{"compound": "ZnCr4GeC2", "space_group": "P-6m2, #187", "method": "r2SCAN", "D(E_F) [per eV per atom]": 0.44}